Computed values

Q: What does PET-OMAD-S (machine-learned potential) give for rhombohedral Ge5SSe2Te2 (No. 160)?
A: The E_f is -0.18 eV atom⁻¹.

Task: estimate the HISS result for tetragonal Ti3O4 (No. 139).
Answer: calculated band-gap energy 0.00 eV

Task: estimate the MS-B86bl result for monoclinic ZnB2O4 (No. 15).
Answer: E_f -1.98 eV atom⁻¹

Task: estimate the r²SCAN result for monoclinic Cs2CaCd2Se4 (No. 12) (under biaxial strain of -3% in the (010) plane).
Answer: longest center-to-vertex distance in the Cd coordination polyhedron 2.757 Å and perpendicular strain ε_⊥ along the (010) normal 2.064 %

Q: What does DFT-LDA give for Ca2ZnO3 (P-3m1)?
A: The calculated band-gap energy is 3.35 eV.

Q: What does evGW0@r²SCAN give for tetragonal Ba4PbO5 (No. 79) (under biaxial strain of +3% in the (001) plane)?
A: The calculated direct band gap is 3.685 eV.

Q: What does HSE give for rhombohedral Pb3MgSe2Te2 (No. 160) (at the lattice parameters of Pb3CdSe2Te2) (remark: without LO-TO splitting)?
A: The highest phonon wavenumber at q = 0 (without LO–TO splitting) is 208 cm⁻¹.

Q: What does HSE give for tetragonal VTa2Mo (No. 123) (remark: doubtful: it includes the strain energy of another functional's geometry)?
A: The E_f is -0.08 eV atom⁻¹.